{"compound": "C6H6", "space_group": "Pbca", "system": "+1.5% biaxial strain in the (010) plane", "method": "r2SCAN+rVV10", "harmonic mean of the directional hole effective masses [m₀]": 2.312}
{"compound": "zinc silicate phase II", "system": "-1% axial strain in the [001] direction", "method": "LDA", "remark": "doubtful", "harmonic mean of the directional hole effective masses [m₀]": 2.961}
{"compound": "Bi7PS12", "space_group": "Pm, no. 6", "method": "rev-vdW-DF2", "harmonic mean of the directional hole effective masses [m₀]": 1.234}
{"compound": "YLiCs2I6", "space_group": "Fm-3m, no. 225", "system": "+2% strain along [110], no Poisson relaxation", "method": "MS-PBEl", "remark": "doubtful", "harmonic mean of the directional hole effective masses [m₀]": 1.141}
{"compound": "NaClF", "space_group": "I4/mmm, no. 139", "system": "(110)-plane biaxial strain: +1.6%, cell clamped out of plane", "method": "r²SCAN", "harmonic mean of the directional hole effective masses [m₀]": 1.755, "total energy per atom referenced to zero strain [meV per atom]": 1.455, "avg. in-plane stress (+ = tension) [GPa]": 1.097}
{"compound": "Cd3PbS2Te2", "space_group": "R3m", "method": "MS0", "harmonic mean of the directional hole effective masses [m₀]": 0.324}
{"compound": "LuLa3Mg2O8", "space_group": "Amm2, no. 38", "method": "LAK", "remark": "doubtful", "harmonic mean of the directional hole effective masses [m₀]": 1.974}
{"compound": "silver aluminum sulfide", "space_group": "R3m, no. 160", "method": "r²SCAN", "harmonic mean of the directional hole effective masses [m₀]": 0.657, "median energy of optical excitations [eV]": 6.344}
{"compound": "TaNbO5", "space_group": "Pm", "system": "+1.6% biaxial strain in the (001) plane", "method": "PBEsol", "remark": "doubtful", "harmonic mean of the directional hole effective masses [m₀]": 2.195}
{"compound": "MgCd4STe4", "space_group": "R3m, no. 160", "method": "PBEsol", "harmonic mean of the directional hole effective masses [m₀]": 0.193, "G_Hill [GPa]": 13.71, "Young's modulus (Voigt–Reuss–Hill average) [GPa]": 37.14, "elastic constant C11 [GPa]": 64.21, "elastic constant C12 [GPa]": 32.33}
{"compound": "C6HCl2N3O6", "space_group": "C2", "system": "at 1.5 GPa", "method": "r²SCAN", "remark": "doubtful", "harmonic mean of the directional hole effective masses [m₀]": 4.400}
{"compound": "TiAlAgTe4", "space_group": "I-4, no. 82", "method": "r²SCAN", "remark": "doubtful", "harmonic mean of the directional hole effective masses [m₀]": 0.650}
{"compound": "C32H30O8S2", "space_group": "P-1, no. 2", "system": "at a pressure of 1.5 GPa", "method": "rev-vdW-DF2", "harmonic mean of the directional hole effective masses [m₀]": 5.660}
{"compound": "thallium nitrite", "space_group": "P3_121, no. 152", "system": "(0001)-plane biaxial strain: +2.4%, cell clamped out of plane", "method": "HSE06", "remark": "doubtful", "harmonic mean of the directional hole effective masses [m₀]": 2.854}
{"compound": "NbTaI6Br2", "space_group": "C2, no. 5", "method": "rVV10", "remark": "doubtful: the gap is so narrow that the bands may be inverted", "harmonic mean of the directional hole effective masses [m₀]": 0.718}
{"compound": "Cs2Sr2PAs", "space_group": "P4mm", "method": "r²SCAN", "harmonic mean of the directional hole effective masses [m₀]": 1.012}
{"compound": "Zn6MgS6Se", "space_group": "R3m, no. 160", "system": "+2% biaxial strain parallel to (0001)", "method": "r²SCAN", "harmonic mean of the directional hole effective masses [m₀]": 0.486, "total energy per atom referenced to zero strain [meV per atom]": 7.146, "avg. in-plane stress (+ = tension) [GPa]": 2.834}
{"compound": "PbAgI3", "space_group": "Cmcm, no. 63", "method": "PBEsol", "harmonic mean of the directional hole effective masses [m₀]": 0.521}
{"compound": "GaSc2F9", "space_group": "P-3m1, no. 164", "system": "-3.6% axial strain in the [0001] direction", "method": "BEEF-vdW", "remark": "doubtful", "harmonic mean of the directional hole effective masses [m₀]": 3.310}
{"compound": "YBaBS4", "space_group": "C2/m, no. 12", "method": "PBEsol", "remark": "doubtful", "harmonic mean of the directional hole effective masses [m₀]": 0.850}
{"compound": "Ga2Se3", "space_group": "P61", "method": "PBEsol", "harmonic mean of the directional hole effective masses [m₀]": 0.397}
{"compound": "silver phosphide", "space_group": "Pm-3m, no. 221", "method": "revTPSS", "harmonic mean of the directional hole effective masses [m₀]": 0.625}
{"compound": "BiMg6Ca3Sb2As3", "space_group": "P31m, no. 157", "method": "r²SCAN", "harmonic mean of the directional hole effective masses [m₀]": 0.275}
{"compound": "CaPdO3", "space_group": "P63/mmc", "method": "r²SCAN", "harmonic mean of the directional hole effective masses [m₀]": 2.033}
{"compound": "Si2HCl5", "space_group": "P2_1/c, no. 14", "system": "at a pressure of 1.5 GPa", "method": "r2SCAN+D3(BJ)-ATM", "harmonic mean of the directional hole effective masses [m₀]": 2.374}
{"compound": "NiSrSO6", "space_group": "P312, no. 149", "system": "+1% biaxial strain parallel to (0001)", "method": "PBEsol", "harmonic mean of the directional hole effective masses [m₀]": 2.563, "total energy per atom referenced to zero strain [meV per atom]": 2.002, "avg. in-plane stress (+ = tension) [GPa]": 3.076}
{"compound": "Na2CsSbSe4", "space_group": "I-42m, no. 121", "system": "-0.8% axial strain in the [100] direction", "method": "r²SCAN", "harmonic mean of the directional hole effective masses [m₀]": 1.690, "total energy per atom referenced to zero strain [meV per atom]": 0.117, "uniaxial normal stress (compression negative) [GPa]": -0.206}
{"compound": "As2SO2", "space_group": "C2, no. 5", "system": "+1.5% biaxial strain parallel to (001)", "method": "rev-vdW-DF2", "harmonic mean of the directional hole effective masses [m₀]": 0.970, "total energy per atom referenced to zero strain [meV per atom]": 1.613, "avg. in-plane stress (+ = tension) [GPa]": 1.026}
{"compound": "Cd4PbSe5", "space_group": "R3m, no. 160", "method": "r²SCAN", "harmonic mean of the directional hole effective masses [m₀]": 0.919}
{"compound": "krypton", "space_group": "P6_3/mmc, no. 194", "system": "at a pressure of 4 GPa", "method": "r2SCAN+rVV10", "harmonic mean of the directional hole effective masses [m₀]": 1.233}
{"compound": "LuCsCl2Br2", "space_group": "R3m, no. 160", "method": "r2SCAN+rVV10", "harmonic mean of the directional hole effective masses [m₀]": 1.887}
{"compound": "Be2Si2P3Bi", "space_group": "C2, no. 5", "method": "r²SCAN", "harmonic mean of the directional hole effective masses [m₀]": 0.328, "G_Hill [GPa]": 62.92, "Young's modulus (Voigt–Reuss–Hill average) [GPa]": 151.1, "Poisson's ratio (Voigt–Reuss–Hill average)": 0.201, "longitudinal sound velocity vl (polycrystalline) [km s⁻¹]": 6.366}